Calculated properties

Crystal, Space group, Case, Method, Long-wave refractive index by independent particles with spin-orbit coupling, Long-wave birefringence by independent particles with spin-orbit coupling
BiTeSe, C2/m, "gap: HSE06, wavelength: 589, thickness: 500", "r2SCAN with spin-orbit coupling, by independent particles and with the shift to HSE06's gap, at long wavelengths", 4.67, 1.476